Calculated properties

We ran v2-sregTM on Er substituting for Cr (ErCr) in hexagonal CrSi2 (1 out of 9) (remark: doubtful) and found that its total spin moment m_s of the cell is 2.023 μB.
When La6AgGa (space group C2/m) is calculated with HSE06 hybrid DFT, the mean density of states in a window of roughly ±0.4 eV centred on E_F is 1.051 states/eV per atom.